compound, system, functional, remark, result
low-density a-InGaZnO4 model with ρ = 5.24 g·cm⁻³, "O atom (bonded to 2 Ga and 1 Zn; 3.04 Å from the defect) at an O vacancy holding one H (charge -1; as H on metal; the missing O was bonded to 1 In, 1 Ga and 1 Zn; nearest metals Zn at 1.5 Å, Ga at 1.9 Å, In at 2.2 Å, Zn at 2.7 Å and In at 3.1 Å)", r²SCAN, "not checked against measurements; a learned potential made the glass; metals trap two of the electrons, and in HSE06 such forms are almost never as stable as charge +1; without the cell's charged background, about 0.2 eV higher per unit of positive charge; with the core hole its sign may differ", "initial-state contribution to the O 1s binding energy shift from the average over O atoms in the defect-free film 0.13 eV; ΔE_B(O 1s, initial state) with respect to the same site in the defect-free cell -0.29 eV"
amorphous In-Ga-Zn oxide (In:Ga:Zn = 1:3:6), "O atom (bonded to 1 Ga and 3 Zn; 2.58 Å from the defect) at an O vacancy holding two H (charge +2; as one H on metal and a hydroxyl; the missing O was bonded to 1 Ga and 3 Zn; nearest metals Ga at 1.8 Å, Zn at 2.1 Å, Zn at 2.3 Å, Zn at 2.8 Å and Zn at 3.3 Å)", r²SCAN, "not checked against measurements; a learned potential made the glass; the structure isn't a minimum in HSE06; without the cell's charged background, about 0.2 eV higher per unit of positive charge; with the core hole its sign may differ", "initial-state contribution to the O 1s binding energy shift from the average over O atoms in the defect-free film 0.44 eV; ΔE_B(O 1s, initial state) with respect to the same site in the defect-free cell 0.60 eV"
amorphous Ga2O3, "O atom (neighbours Ga at 1.77 Å (which has 4 O), Ga at 1.94 Å (3 O), Ga at 1.95 Å (6 O); 3.23 Å from the defect) at an O vacancy (charge 0; the missing O was bonded to 3 Ga; nearest metals Ga at 1.7 Å, Ga at 1.9 Å, Ga at 3.1 Å, Ga at 3.2 Å and Ga at 3.7 Å)", r²SCAN, not checked against measurements; a learned potential made the glass; includes a lasting rearrangement of the glass; with the core hole its sign may differ, "initial-state contribution to the O 1s binding energy shift from the average over O atoms in the defect-free film -0.77 eV; ΔE_B(O 1s, initial state) with respect to the same site in the defect-free cell -0.75 eV"
In-Ga-O in the amorphous phase (In:Ga at. ratio 1:5), "O atom (bonded to 3 Ga; 2.65 Å from the defect) at an O vacancy (charge 0; the missing O was bonded to 3 Ga; nearest metals Ga at 1.5 Å, Ga at 1.8 Å, Ga at 2.1 Å, Ga at 3.2 Å and Ga at 3.5 Å)", r²SCAN, not checked against measurements; a learned potential made the glass; with the core hole its sign may differ, "initial-state contribution to the O 1s binding energy shift from the average over O atoms in the defect-free film 0.04 eV; ΔE_B(O 1s, initial state) with respect to the same site in the defect-free cell -0.54 eV"
amorphous In-Ga-Zn oxide (In:Ga:Zn = 10:1:1), "O atom (bonded to 3 In; 3.42 Å from the defect) at an O vacancy holding one H (charge +1; as H on metal; the missing O was bonded to 4 In; nearest metals In at 2.2 Å, In at 2.2 Å, In at 2.5 Å, In at 3.1 Å and Zn at 3.4 Å)", r²SCAN, "not checked against measurements; a learned potential made the glass; without the cell's charged background, about 0.2 eV higher per unit of positive charge; with the core hole its sign may differ", "initial-state contribution to the O 1s binding energy shift from the average over O atoms in the defect-free film 0.20 eV; ΔE_B(O 1s, initial state) with respect to the same site in the defect-free cell 0.18 eV"
In-Ga-O in the amorphous phase (In:Ga at. ratio 2:1), "O atom (bonded to 2 In and 2 Ga; 2.82 Å from the defect) at an O vacancy holding two H (charge 0; as two H on metals; the missing O was bonded to 3 In and 1 Ga; nearest metals Ga at 1.9 Å, In at 2.2 Å, In at 2.3 Å, In at 2.5 Å and In at 3.4 Å)", r²SCAN, not checked against measurements; a learned potential made the glass; with the core hole its sign may differ, "initial-state contribution to the O 1s binding energy shift from the average over O atoms in the defect-free film 0.39 eV; ΔE_B(O 1s, initial state) with respect to the same site in the defect-free cell -0.02 eV"
amorphous In-Ga-Zn oxide (In:Ga:Zn = 2:1:2), "O atom (bonded to 4 In; 3.45 Å from the defect) at an O vacancy (charge 0; the missing O was bonded to 1 In, 1 Ga and 2 Zn; nearest metals Zn at 1.5 Å, Ga at 1.7 Å, In at 1.9 Å, Zn at 2.6 Å and Zn at 3.6 Å)", r²SCAN, not checked against measurements; a learned potential made the glass; with the core hole its sign may differ, "initial-state contribution to the O 1s binding energy shift from the average over O atoms in the defect-free film -0.06 eV; ΔE_B(O 1s, initial state) with respect to the same site in the defect-free cell -0.08 eV"
amorphous In-Zn oxide (In:Zn = 1:5), O vacancy (charge +2), r²SCAN, "not checked against measurements; a learned potential made the glass; without the cell's charged background, about 0.2 eV higher per unit of positive charge; with the core hole its sign may differ; some sites include a lasting rearrangement of the glass", "initial-state O 1s BE shift (avg. over O within 4 Å of the defect vs. same atoms without it, avg. of 8 sites) 0.12 eV; initial-state O 1s binding energy shift (averaged over O atoms within 4 Å of the defect, relative to the same atoms in the defect-free structure, minimum of 8 sites) -0.17 eV; initial-state O 1s core-electron binding energy shift (ΔCEBE) from the same atoms in the defect-free host, averaged over O within 4 Å of the defect, maximum of 8 sites sampled 0.36 eV"
a-InGaZnO (In:Ga:Zn = 3:1:1), "O atom (bonded to 2 In and 2 Zn; to 1 In, 1 Ga and 1 Zn without the defect; 2.91 Å from the defect) at interstitial H (charge -1; as a hydroxyl; nearest metals Zn at 2.3 Å, Zn at 2.4 Å, Ga at 2.5 Å, Ga at 2.6 Å and In at 2.6 Å)", r²SCAN, "not checked against measurements; a learned potential made the glass; it may ionize in a larger cell; metals trap two of the electrons, and in HSE06 such forms are almost never as stable as charge +1; without the cell's charged background, about 0.2 eV higher per unit of positive charge; with the core hole its sign may differ", "initial-state contribution to the O 1s binding energy shift from the average over O atoms in the defect-free film -0.40 eV; ΔE_B(O 1s, initial state) with respect to the same site in the defect-free cell -0.78 eV"
a-InGaZnO (In:Ga:Zn = 2:1:1), "O atom (neighbours Zn at 2.03 Å (which has 3 O), Zn at 2.04 Å (4 O), In at 2.19 Å (5 O), In at 2.23 Å (6 O); 2.52 Å from the defect) at interstitial H (charge -1; as H on metal; nearest metals Zn at 1.7 Å, In at 2.0 Å, Ga at 2.7 Å, In at 3.2 Å and In at 3.3 Å)", r²SCAN, "not checked against measurements; a learned potential made the glass; usually not the lowest form at this charge; without the cell's charged background, about 0.2 eV higher per unit of positive charge; with the core hole its sign may differ", "initial-state contribution to the O 1s binding energy shift from the average over O atoms in the defect-free film -0.58 eV; ΔE_B(O 1s, initial state) with respect to the same site in the defect-free cell -0.69 eV"
In-Zn-O in the amorphous phase (In:Zn at. ratio 2:1), "O atom (bonded to 2 In and 2 Zn; 3.94 Å from the defect) at interstitial H (charge +1; as a hydroxyl; nearest metals Zn at 2.4 Å, Zn at 2.5 Å, In at 2.6 Å, In at 2.7 Å and In at 2.9 Å)", r²SCAN, "not checked against measurements; a learned potential made the glass; without the cell's charged background, about 0.2 eV higher per unit of positive charge; with the core hole its sign may differ", "initial-state contribution to the O 1s binding energy shift from the average over O atoms in the defect-free film 0.20 eV; ΔE_B(O 1s, initial state) with respect to the same site in the defect-free cell 0.00 eV"
In-Zn-O in the amorphous phase (In:Zn at. ratio 1:3), "O atom (bonded to 1 In and 3 Zn; 2.65 Å from the defect) at interstitial H (charge -1; as H on metal; nearest metals Zn at 1.7 Å, Zn at 1.8 Å, In at 2.7 Å, Zn at 2.7 Å and Zn at 2.9 Å)", r²SCAN, "not checked against measurements; a learned potential made the glass; usually not the lowest form at this charge; without the cell's charged background, about 0.2 eV higher per unit of positive charge; with the core hole its sign may differ", "initial-state contribution to the O 1s binding energy shift from the average over O atoms in the defect-free film 0.31 eV; ΔE_B(O 1s, initial state) with respect to the same site in the defect-free cell 0.06 eV"
amorphous Ga-Zn oxide (Ga:Zn = 2:1), "O atom (bonded to 3 Ga; 2.47 Å from the defect) at interstitial H (charge -1; as H on metal; nearest metals Ga at 1.6 Å, Ga at 1.9 Å, Ga at 2.6 Å, Zn at 2.7 Å and Zn at 3.2 Å)", r²SCAN, "not checked against measurements; a learned potential made the glass; usually not the lowest form at this charge; without the cell's charged background, about 0.2 eV higher per unit of positive charge; with the core hole its sign may differ", "initial-state contribution to the O 1s binding energy shift from the average over O atoms in the defect-free film 0.20 eV; ΔE_B(O 1s, initial state) with respect to the same site in the defect-free cell -0.23 eV"
Ga-Zn-O in the amorphous phase (Ga:Zn at. ratio 1:5), "O atom (bonded to 1 Ga and 2 Zn; 3.03 Å from the defect) at an O vacancy (charge 0; the missing O was bonded to 1 Ga and 3 Zn; nearest metals Zn at 1.3 Å, Zn at 1.6 Å, Zn at 1.8 Å, Ga at 2.3 Å and Zn at 3.3 Å)", r²SCAN, not checked against measurements; a learned potential made the glass; with the core hole its sign may differ, "initial-state contribution to the O 1s binding energy shift from the average over O atoms in the defect-free film -0.43 eV; ΔE_B(O 1s, initial state) with respect to the same site in the defect-free cell -0.23 eV"
a-InGaZnO (In:Ga:Zn = 1:1:2), "O atom (bonded to 1 In, 1 Ga and 1 Zn; 2.81 Å from the defect) at an O vacancy (charge 0; the missing O was bonded to 1 In, 1 Ga and 2 Zn; nearest metals Zn at 1.8 Å, Ga at 2.1 Å, In at 2.5 Å, Zn at 2.6 Å and Zn at 2.9 Å)", r²SCAN, not checked against measurements; a learned potential made the glass; with the core hole its sign may differ, "initial-state contribution to the O 1s binding energy shift from the average over O atoms in the defect-free film -0.50 eV; ΔE_B(O 1s, initial state) with respect to the same site in the defect-free cell 0.07 eV"
amorphous In-Ga-Zn oxide (In:Ga:Zn = 1:2:1), "O atom (bonded to 1 In and 2 Zn; 3.36 Å from the defect) at interstitial H (charge +1; as a hydroxyl; nearest metals Zn at 2.5 Å, Zn at 2.5 Å, Zn at 2.5 Å, Ga at 3.2 Å and Ga at 3.2 Å)", r²SCAN, "not checked against measurements; a learned potential made the glass; without the cell's charged background, about 0.2 eV higher per unit of positive charge; with the core hole its sign may differ", "initial-state contribution to the O 1s binding energy shift from the average over O atoms in the defect-free film -0.64 eV; ΔE_B(O 1s, initial state) with respect to the same site in the defect-free cell 0.09 eV"
a-InGaZnO (In:Ga:Zn = 2:1:3), "O atom (bonded to 1 Ga and 2 Zn; to 1 Ga and 3 Zn without the defect; 1.47 Å from the defect) at interstitial H (charge +1; as a hydroxyl; nearest metals Zn at 2.3 Å, Zn at 2.3 Å, Zn at 2.7 Å, Zn at 2.7 Å and Ga at 2.8 Å)", r²SCAN, "not checked against measurements; a learned potential made the glass; without the cell's charged background, about 0.2 eV higher per unit of positive charge; with the core hole its sign may differ", "initial-state contribution to the O 1s binding energy shift from the average over O atoms in the defect-free film -0.11 eV; ΔE_B(O 1s, initial state) with respect to the same site in the defect-free cell -0.16 eV"
amorphous In-Ga-Zn oxide (In:Ga:Zn = 1:4:1), "O atom (neighbours Ga at 1.81 Å (which has 4 O), Ga at 1.90 Å (3 O), Ga at 2.04 Å (5 O); 2.89 Å from the defect) at an O vacancy (charge 0; the missing O was bonded to 1 In and 2 Ga; nearest metals Ga at 1.3 Å, Ga at 1.6 Å, In at 2.2 Å, In at 3.4 Å and Ga at 3.4 Å)", r²SCAN, not checked against measurements; a learned potential made the glass; with the core hole its sign may differ, "initial-state contribution to the O 1s binding energy shift from the average over O atoms in the defect-free film 0.06 eV; ΔE_B(O 1s, initial state) with respect to the same site in the defect-free cell -0.36 eV"
amorphous Ga-Zn oxide (Ga:Zn = 1:2), "O atom (bonded to 4 Zn; 3.46 Å from the defect) at an O vacancy holding two H (charge +2; as one H on metal and a hydroxyl; the missing O was bonded to 1 Ga and 3 Zn; nearest metals Ga at 1.9 Å, Zn at 1.9 Å, Zn at 2.1 Å, Zn at 2.8 Å and Zn at 3.3 Å)", r²SCAN, "not checked against measurements; a learned potential made the glass; without the cell's charged background, about 0.2 eV higher per unit of positive charge; with the core hole its sign may differ", "initial-state contribution to the O 1s binding energy shift from the average over O atoms in the defect-free film -0.33 eV; ΔE_B(O 1s, initial state) with respect to the same site in the defect-free cell -0.13 eV"
a-InGaZnO (In:Ga:Zn = 4:2:3), "O atom (bonded to 1 In and 3 Zn; 3.90 Å from the defect) at an O vacancy (charge +2; the missing O was bonded to 3 In and 1 Ga; nearest metals In at 2.0 Å, In at 2.4 Å, In at 2.7 Å, Ga at 2.9 Å and In at 3.2 Å)", r²SCAN, "not checked against measurements; a learned potential made the glass; without the cell's charged background, about 0.2 eV higher per unit of positive charge; with the core hole its sign may differ", "initial-state contribution to the O 1s binding energy shift from the average over O atoms in the defect-free film 0.17 eV; ΔE_B(O 1s, initial state) with respect to the same site in the defect-free cell 0.11 eV"
Ga-Zn-O in the amorphous phase (Ga:Zn at. ratio 1:1), "O atom (bonded to 1 Ga and 3 Zn; 3.06 Å from the defect) at an O vacancy holding one H (charge +1; as H on metal; the missing O was bonded to 2 Ga and 2 Zn; nearest metals Zn at 1.6 Å, Zn at 1.9 Å, Ga at 3.1 Å, Zn at 3.1 Å and Ga at 3.2 Å)", r²SCAN, "not checked against measurements; a learned potential made the glass; includes a lasting rearrangement of the glass; without the cell's charged background, about 0.2 eV higher per unit of positive charge; with the core hole its sign may differ", "initial-state contribution to the O 1s binding energy shift from the average over O atoms in the defect-free film 0.18 eV; ΔE_B(O 1s, initial state) with respect to the same site in the defect-free cell -0.18 eV"
amorphous In-Ga oxide (In:Ga = 1:1), "O atom (bonded to 2 In and 2 Ga; 2.71 Å from the defect) at an O vacancy holding one H (charge -1; as H on metal; the missing O was bonded to 1 In and 2 Ga; nearest metals Ga at 1.9 Å, Ga at 2.0 Å, In at 2.2 Å, In at 3.1 Å and Ga at 3.2 Å)", r²SCAN, "not checked against measurements; a learned potential made the glass; it may ionize in a larger cell; metals trap two of the electrons, and in HSE06 such forms are almost never as stable as charge +1; without the cell's charged background, about 0.2 eV higher per unit of positive charge; with the core hole its sign may differ", "initial-state contribution to the O 1s binding energy shift from the average over O atoms in the defect-free film 0.70 eV; ΔE_B(O 1s, initial state) with respect to the same site in the defect-free cell 0.15 eV"
In-Ga-O in the amorphous phase (In:Ga at. ratio 1:2), "O atom (neighbours Ga at 1.80 Å (which has 5 O), Ga at 1.89 Å (6 O), In at 2.14 Å (6 O)), non-defective cell, melt-quench realization 2", r²SCAN, not checked against measurements; a learned potential made the glass, initial-state contribution to the O 1s binding energy shift from the average over O atoms in the defect-free film -0.66 eV
a-InGaZnO (In:Ga:Zn = 4:1:1), "O atom (bonded to 4 In; 3.47 Å from the defect) at interstitial H (charge +1; as a hydroxyl; nearest metals In at 2.6 Å, In at 2.6 Å, In at 2.7 Å, In at 3.2 Å and In at 3.5 Å)", r²SCAN, "not checked against measurements; a learned potential made the glass; the structure isn't a minimum in HSE06; without the cell's charged background, about 0.2 eV higher per unit of positive charge; with the core hole its sign may differ", "initial-state contribution to the O 1s binding energy shift from the average over O atoms in the defect-free film 0.18 eV; ΔE_B(O 1s, initial state) with respect to the same site in the defect-free cell 0.05 eV"